crystal & symmetry & method & result \\
\hline
Y$_{2}$MgCu$_{2}$ intermetallic & Cmmm & r2SCAN & interband ε$_{2}$ at 0.5 eV 84; interband ε$_{2}$ at 0.75 eV 62; interband ε$_{2}$ at 1 eV 34; interband ε$_{2}$ at 1.25 eV 21; interband ε$_{2}$ at 1.5 eV 15; interband ε$_{2}$ at 2 eV 12 \\
Mg$_{5}$Au$_{6}$Al intermetallic & Immm & r2SCAN & interband ε$_{2}$ at 0.5 eV 88; interband ε$_{2}$ at 0.75 eV 37; interband ε$_{2}$ at 1 eV 25; interband ε$_{2}$ at 1.25 eV 27; interband ε$_{2}$ at 1.5 eV 32; interband ε$_{2}$ at 2 eV 16 \\
YMg$_{2}$Pd$_{3}$ intermetallic & P4/mmm & r2SCAN & interband ε$_{2}$ at 3 eV 6.1; interband ε$_{2}$ at 5 eV 5.1 \\
Ba$_{2}$AgAu$_{3}$Zn$_{4}$ intermetallic & P-4m2 & r2SCAN & interband ε$_{2}$ at 0.5 eV 61; interband ε$_{2}$ at 0.75 eV 46; interband ε$_{2}$ at 1 eV 34; interband ε$_{2}$ at 1.25 eV 25; interband ε$_{2}$ at 1.5 eV 23; interband ε$_{2}$ at 2 eV 14 \\
calcium palladium phosphide CaPdP & I4$_{1}$md & r2SCAN & interband ε$_{2}$ at 3 eV 7.6; interband ε$_{2}$ at 5 eV 5.4 \\
WFe$_{2}$Pt intermetallic & I-4m2 & r2SCAN & interband ε$_{2}$ at 0.5 eV 57; interband ε$_{2}$ at 0.75 eV 46; interband ε$_{2}$ at 1 eV 38; interband ε$_{2}$ at 1.25 eV 34; interband ε$_{2}$ at 1.5 eV 29; interband ε$_{2}$ at 2 eV 29 \\
gold tin arsenide AuSn$_{3}$As & C2/m & r2SCAN+rVV10 & interband ε$_{2}$ at 0.5 eV 52; interband ε$_{2}$ at 0.75 eV 38; interband ε$_{2}$ at 1 eV 29; interband ε$_{2}$ at 1.25 eV 30; interband ε$_{2}$ at 1.5 eV 27; interband ε$_{2}$ at 2 eV 21 \\
ScPd$_{6}$Zn intermetallic & P4/mmm & r2SCAN & interband ε$_{2}$ at 0.5 eV 45; interband ε$_{2}$ at 0.75 eV 40; interband ε$_{2}$ at 1 eV 33; interband ε$_{2}$ at 1.25 eV 24; interband ε$_{2}$ at 1.5 eV 19; interband ε$_{2}$ at 2 eV 24 \\